With MACE-MPA-0 (machine-learned potential), we obtain for Rb2Na (space group P-3m1) an enthalpy of mixing ΔH_mix with respect to pure Im3̄m rubidium and Im3̄m sodium of 30.57 meV/atom.